DFT results

crystal; symmetry; functional; result
PdPtSb; P4/nmm, #129; r2SCAN; "occupation n_5p per Sb atom 3.2; E_F-referenced center of mass of the occupied Sb 5p partial DOS -4.69 eV"
GaNiSr2Zn6; R-3m, #166; r2SCAN; "occupation n_3d per Ni atom 9.1; E_F-referenced center of mass of the occupied Ni 3d partial DOS -1.90 eV; occupation n_3d per Zn atom 10; E_F-referenced center of mass of the occupied Zn 3d partial DOS -7.51 eV; occupation n_4s per Ga atom 1.6; E_F-referenced center of mass of the occupied Ga 4s partial DOS -6.64 eV"
In14SbSn; Amm2, #38; r2SCAN; "occupation n_5s per In atom 1.3; E_F-referenced center of mass of the occupied In 5s partial DOS -4.68 eV; occupation n_5p per In atom 1.7; E_F-referenced center of mass of the occupied In 5p partial DOS -3.49 eV; occupation n_5s per Sn atom 1.5; E_F-referenced center of mass of the occupied Sn 5s partial DOS -6.67 eV"
BaF6MgV; P-31c, #163; r2SCAN+U; "occupation n_5p per Ba atom 5.9; DOS-weighted average of E − E_VBM over occupied Ba 5p states -13.22 eV; occupation n_3d per V atom 3.4; DOS-weighted average of E − E_VBM over occupied V 3d states -0.77 eV; occupation n_2p per F atom 5.7; DOS-weighted average of E − E_VBM over occupied F 2p states -6.17 eV"
C4H11Br2N; Pnma, #62; r2SCAN+rVV10; "occupation n_2p per C atom 3.0; DOS-weighted average of E − E_VBM over occupied C 2p states -5.38 eV; occupation n_1s per H atom 0.6; DOS-weighted average of E − E_VBM over occupied H 1s states -5.45 eV; occupation n_2p per N atom 2.3; DOS-weighted average of E − E_VBM over occupied N 2p states -6.31 eV"
L12 Pt3Zn; Pm-3m; r2SCAN; "occupation n_5d per Pt atom 9.0; E_F-referenced center of mass of the occupied Pt 5d partial DOS -3.34 eV; occupation n_3d per Zn atom 10; E_F-referenced center of mass of the occupied Zn 3d partial DOS -7.13 eV"
AgAl4IrY2; Amm2, #38; r2SCAN; "occupation n_3p per Al atom 2.3; E_F-referenced center of mass of the occupied Al 3p partial DOS -2.90 eV"
C16H18O4; P-1, #2; r2SCAN+rVV10; "occupation n_2p per C atom 2.7; DOS-weighted average of E − E_VBM over occupied C 2p states -4.96 eV; occupation n_1s per H atom 0.7; DOS-weighted average of E − E_VBM over occupied H 1s states -5.08 eV; occupation n_2p per O atom 4.5; DOS-weighted average of E − E_VBM over occupied O 2p states -3.72 eV"
Cu3F12LaLi4; Im-3, #204; r2SCAN+U; "occupation n_5d per La atom 0.9; E_F-referenced center of mass of the occupied La 5d partial DOS -6.49 eV; occupation n_4f per La atom 0.2; E_F-referenced center of mass of the occupied La 4f partial DOS -5.67 eV; occupation n_3d per Cu atom 9.6; E_F-referenced center of mass of the occupied Cu 3d partial DOS -4.09 eV"
La4Mg5Sn6; Cmc21, #36; r2SCAN; "occupation n_5d per La atom 2.1; E_F-referenced center of mass of the occupied La 5d partial DOS -2.08 eV; occupation n_4f per La atom 0.1; E_F-referenced center of mass of the occupied La 4f partial DOS -1.26 eV; occupation n_5s per Sn atom 1.5; E_F-referenced center of mass of the occupied Sn 5s partial DOS -7.41 eV"
AgGa4La2Zn3; P-4m2, #115; r2SCAN; "occupation n_5d per La atom 2.3; E_F-referenced center of mass of the occupied La 5d partial DOS -2.18 eV; occupation n_4f per La atom 0.2; E_F-referenced center of mass of the occupied La 4f partial DOS -1.55 eV; occupation n_4d per Ag atom 9.7; E_F-referenced center of mass of the occupied Ag 4d partial DOS -5.18 eV"
BC3K2N3; Fdd2, #43; r2SCAN; "occupation n_3p per K atom 6.0; DOS-weighted average of E − E_VBM over occupied K 3p states -13.92 eV; occupation n_2p per B atom 2.7; DOS-weighted average of E − E_VBM over occupied B 2p states -5.33 eV; occupation n_2p per C atom 2.3; DOS-weighted average of E − E_VBM over occupied C 2p states -5.24 eV"
Mn4Ta3W; Pmmm, #47; r2SCAN; "occupation n_5d per Ta atom 4.0; E_F-referenced center of mass of the occupied Ta 5d partial DOS -3.22 eV; occupation n_5d per W atom 4.9; E_F-referenced center of mass of the occupied W 5d partial DOS -3.55 eV; occupation n_3d per Mn atom 5.9; E_F-referenced center of mass of the occupied Mn 3d partial DOS -2.36 eV"
Ga2Mo3Ti3; Pmm2, #25; r2SCAN; "occupation n_4p per Ga atom 2.5; E_F-referenced center of mass of the occupied Ga 4p partial DOS -2.79 eV"
C21H15NO8; P1, #1; r2SCAN+rVV10; "occupation n_2p per N atom 3.5; DOS-weighted average of E − E_VBM over occupied N 2p states -6.68 eV"
Hf3N2Sc; P-3m1, #164; r2SCAN; "occupation n_3d per Sc atom 1.7; E_F-referenced center of mass of the occupied Sc 3d partial DOS -1.89 eV; occupation n_5d per Hf atom 2.7; E_F-referenced center of mass of the occupied Hf 5d partial DOS -2.22 eV; occupation n_2p per N atom 4.1; E_F-referenced center of mass of the occupied N 2p partial DOS -5.05 eV"
AgBeBr4Tl; P21/m, #11; r2SCAN+rVV10; "occupation n_6s per Tl atom 2.0; DOS-weighted average of E − E_VBM over occupied Tl 6s states -3.67 eV; occupation n_6p per Tl atom 0.7; occupation n_4d per Ag atom 9.9; DOS-weighted average of E − E_VBM over occupied Ag 4d states -1.80 eV; occupation n_4p per Br atom 5.3"
Pd2RhSn2; Cmc21, #36; r2SCAN; "occupation n_5p per Sn atom 2.5; E_F-referenced center of mass of the occupied Sn 5p partial DOS -3.91 eV"
FeHf3Sn2Zr3; P-62m, #189; r2SCAN; "occupation n_5d per Hf atom 3.1; E_F-referenced center of mass of the occupied Hf 5d partial DOS -1.64 eV; occupation n_4d per Zr atom 3.1; E_F-referenced center of mass of the occupied Zr 4d partial DOS -1.65 eV; occupation n_3d per Fe atom 6.8; E_F-referenced center of mass of the occupied Fe 3d partial DOS -2.09 eV"
AlAs2KRb2; Ibam, #72; r2SCAN+rVV10; "occupation n_4p per Rb atom 6.0; DOS-weighted average of E − E_VBM over occupied Rb 4p states -12.21 eV; occupation n_3p per K atom 6.0; DOS-weighted average of E − E_VBM over occupied K 3p states -14.78 eV; occupation n_3p per Al atom 1.9; occupation n_4s per As atom 1.6"
CoNiRh4; C2/m, #12; r2SCAN; "occupation n_3d per Co atom 7.6; E_F-referenced center of mass of the occupied Co 3d partial DOS -2.89 eV; occupation n_3d per Ni atom 8.7; E_F-referenced center of mass of the occupied Ni 3d partial DOS -2.02 eV; occupation n_4d per Rh atom 8.2; E_F-referenced center of mass of the occupied Rh 4d partial DOS -3.11 eV"
AlH4Th2; I4/mcm, #140; r2SCAN; "occupation n_6d per Th atom 2.6; E_F-referenced center of mass of the occupied Th 6d partial DOS -3.56 eV; occupation n_5f per Th atom 0.6; E_F-referenced center of mass of the occupied Th 5f partial DOS -2.12 eV; occupation n_3p per Al atom 2.0; E_F-referenced center of mass of the occupied Al 3p partial DOS -1.62 eV"
NbCrPd6; P4/mmm; r2SCAN; "occupation n_4d per Nb atom 3.9; E_F-referenced center of mass of the occupied Nb 4d partial DOS -3.31 eV; occupation n_3d per Cr atom 4.8; E_F-referenced center of mass of the occupied Cr 3d partial DOS -1.51 eV; occupation n_4d per Pd atom 9.3; E_F-referenced center of mass of the occupied Pd 4d partial DOS -3.11 eV"
MgSe4Y2; Fd-3m, #227; r2SCAN+rVV10; "occupation n_4d per Y atom 1.7; occupation n_4p per Se atom 4.9; DOS-weighted average of E − E_VBM over occupied Se 4p states -1.72 eV"